Cl migration along the Σ5 (210)[001] symmetric tilt grain boundary in fcc Au was studied in DFT-PBEsol (remark: the same calculation in r2SCAN missed its lab check; may depend on the cell's width), where its Em of the substitutional Cl–Au vacancy pair along [12̄0] equals 0.92 eV, its migration energy of the Cl interstitial or interstitialcy along [001] equals 0.56 eV and its migration energy of the Cl interstitial or interstitialcy along [12̄0] equals 0.53 eV.